Calculations on orthorhombic YMnAlO5 [#55] with r²SCAN+U yield a rms displacement at 298 K (Al, a) of 0.057 Å, a rms displacement at 298 K (Al, b) of 0.057 Å, a rms displacement at 298 K (Al, c) of 0.056 Å, a rms displacement at 298 K (O, a) of 0.072 Å, a rms displacement at 298 K (O, b) of 0.067 Å and a rms displacement at 298 K (O, c) of 0.062 Å.

With r2SCAN, we obtain for monoclinic LaAs2P3 [#11] a rms displacement at 298 K (La, a) of 0.119 Å, a rms displacement at 298 K (La, b) of 0.098 Å, a rms displacement at 298 K (La, c) of 0.086 Å, a rms displacement at 298 K (As, a) of 0.116 Å, a rms displacement at 298 K (As, b) of 0.109 Å and a rms displacement at 298 K (As, c) of 0.106 Å.

Calculations on hexagonal Pb2(BO3)F [#176] with r2SCAN yield a rms displacement at 298 K (Pb, c) of 0.104 Å, a rms displacement at 298 K (Pb, perpendicular to c) of 0.113 Å, a rms displacement at 298 K (B, c) of 0.104 Å, a rms displacement at 298 K (B, perpendicular to c) of 0.104 Å, a rms displacement at 298 K (O, c) of 0.119 Å and a rms displacement at 298 K (O, perpendicular to c) of 0.129 Å.

With r²SCAN+U, we obtain for Sr3CaMnO6 [R-3c] a rms displacement at 298 K (O, c) of 0.074 Å and a rms displacement at 298 K (O, perpendicular to c) of 0.080 Å.

Calculations on monoclinic In6Se7 [#11] with r²SCAN+rVV10 yield a rms displacement at 298 K (In, a) of 0.137 Å, a rms displacement at 298 K (In, b) of 0.128 Å, a rms displacement at 298 K (In, c) of 0.143 Å, a rms displacement at 298 K (Se, a) of 0.123 Å, a rms displacement at 298 K (Se, b) of 0.108 Å and a rms displacement at 298 K (Se, c) of 0.119 Å.

Calculations on hexagonal Zr5Pb3Se [#193] with r2SCAN yield a rms displacement at 298 K (Zr, c) of 0.083 Å, a rms displacement at 298 K (Zr, perpendicular to c) of 0.073 Å, a rms displacement at 298 K (Pb, c) of 0.082 Å, a rms displacement at 298 K (Pb, perpendicular to c) of 0.070 Å, a rms displacement at 298 K (Se, c) of 0.063 Å and a rms displacement at 298 K (Se, perpendicular to c) of 0.086 Å.

Calculations on tetragonal ZnMnAl4Se8 [#81] with r²SCAN+rVV10 yield a rms displacement at 298 K (Se, c) of 0.104 Å and a rms displacement at 298 K (Se, perpendicular to c) of 0.102 Å.

With r²SCAN+rVV10, we obtain for orthorhombic Ba3ThSe7 [#44] a rms displacement at 298 K (Ba, a) of 0.113 Å, a rms displacement at 298 K (Ba, b) of 0.104 Å, a rms displacement at 298 K (Ba, c) of 0.113 Å, a rms displacement at 298 K (Th, a) of 0.083 Å, a rms displacement at 298 K (Th, b) of 0.086 Å and a rms displacement at 298 K (Th, c) of 0.086 Å.

Calculations on hexagonal Sr(OH)Cl [#186] with r2SCAN yield a rms displacement at 298 K (Cl, c) of 0.114 Å and a rms displacement at 298 K (Cl, perpendicular to c) of 0.138 Å.

With r2SCAN, we obtain for BaMn2AsP [I4mm] a rms displacement at 298 K (P, c) of 0.092 Å and a rms displacement at 298 K (P, perpendicular to c) of 0.090 Å.

With r2SCAN, we obtain for hexagonal Ti4GeN3 [#194] a rms displacement at 298 K (Ti, c) of 0.057 Å, a rms displacement at 298 K (Ti, perpendicular to c) of 0.057 Å, a rms displacement at 298 K (Ge, c) of 0.054 Å, a rms displacement at 298 K (Ge, perpendicular to c) of 0.091 Å, a rms displacement at 298 K (N, c) of 0.060 Å and a rms displacement at 298 K (N, perpendicular to c) of 0.058 Å.

Calculations on triclinic SrSb2F12 [#2] with r²SCAN+rVV10 yield a rms displacement at 298 K (Sr, a) of 0.120 Å, a rms displacement at 298 K (Sr, b) of 0.125 Å, a rms displacement at 298 K (Sr, c) of 0.122 Å, a rms displacement at 298 K (Sb, a) of 0.100 Å, a rms displacement at 298 K (Sb, b) of 0.097 Å and a rms displacement at 298 K (Sb, c) of 0.100 Å.

Calculations on monoclinic Mn5Ga6 [#12] with r2SCAN yield a rms displacement at 298 K (Mn, a) of 0.085 Å, a rms displacement at 298 K (Mn, b) of 0.082 Å, a rms displacement at 298 K (Mn, c) of 0.086 Å, a rms displacement at 298 K (Ga, a) of 0.088 Å, a rms displacement at 298 K (Ga, b) of 0.083 Å and a rms displacement at 298 K (Ga, c) of 0.090 Å.

With r2SCAN, we obtain for petedunnite (CaZnSi2O6) [#15] a rms displacement at 298 K (Ca, a) of 0.104 Å, a rms displacement at 298 K (Ca, b) of 0.078 Å, a rms displacement at 298 K (Ca, c) of 0.086 Å, a rms displacement at 298 K (Zn, a) of 0.081 Å, a rms displacement at 298 K (Zn, b) of 0.080 Å and a rms displacement at 298 K (Zn, c) of 0.072 Å.

With r2SCAN, we obtain for hexagonal LiCl [#186] a rms displacement at 298 K (Li, c) of 0.177 Å, a rms displacement at 298 K (Li, perpendicular to c) of 0.168 Å, a rms displacement at 298 K (Cl, c) of 0.157 Å and a rms displacement at 298 K (Cl, perpendicular to c) of 0.153 Å.

Calculations on monoclinic NaYMgWO6 [#4] with r2SCAN yield a rms displacement at 298 K (Na, a) of 0.107 Å, a rms displacement at 298 K (Na, b) of 0.115 Å, a rms displacement at 298 K (Na, c) of 0.114 Å, a rms displacement at 298 K (Y, a) of 0.068 Å, a rms displacement at 298 K (Y, b) of 0.065 Å and a rms displacement at 298 K (Y, c) of 0.068 Å.